[LDA] HfZrTi2O8 (space group P422), -4.5% uniaxial strain along [110]: computed energy band gap = 2.75 eV
[r²SCAN+D3(BJ)-ATM] 2H-tungsten diselenide, -1.2% biaxial strain in the (0001) plane: lowest zone-center optical phonon frequency (negative if imaginary) = 20.59 cm-1
[HSE06@PBE] NaMgHBr2 (space group Pmmm), at 1 GPa: computed minimum direct band gap = 5.157 eV
[PET-OMAD-S (machine-learned potential)] NbSnC2 (space group P-3m1): Voigt–Reuss–Hill shear modulus = 61.21 GPa, Hill Young's modulus EH = 159.7 GPa, c11 = 284.3 GPa, c12 = 187.6 GPa, c13 = 66.43 GPa, c33 = 146.7 GPa
[PBEsol] NbSnS4, atomically thin sheet: DOS within ~0.2 eV of EF = 0.453 states/eV per atom
[PBE] Fe3PtPd4Ni4 (space group Pmm2), +0.75% shear strain between [100] and [010]: net magnetization = 1.12 μB per atom
[PW91] Mo2Se2STe, atomically thin sheet (remark: doubtful): CBM depth below vacuum = 3.53 eV
[PET-OMat-S+D3(BJ) (machine-learned potential)] InGaAl2N4 (space group P-42m), +2.25% shear strain between [110] and [001]: E_strained − E_unstrained = 2.552 meV per atom, shearing stress (τ) = 3.016 GPa
[PBE] InGaAl2O6 (space group R3) (remark: doubtful: it includes the strain energy of another functional's geometry): E_f = -2.27 eV per atom
[LDA] ordered Sc0.5Al0.5N (space group R-3m): Voigt–Reuss–Hill shear modulus = 168.0 GPa, Hill Young's modulus EH = 409.6 GPa, c11 = 496.2 GPa, c12 = 132.3 GPa, c13 = 98.61 GPa
[SCAN] SrGeCO (space group P3m1) (remark: doubtful: it includes the strain energy of another functional's geometry): E_f = -0.83 eV per atom
[PBEsol] octalithium silicate (space group P6_3cm), +1.5% shear strain between [11-20] and [1-100]: mean nearest-neighbour (NN) spacing = 1.838 angstrom, shortest O nearest-neighbour distance = 1.642 angstrom, maximum first-shell O–neighbour separation r_max = 2.036 angstrom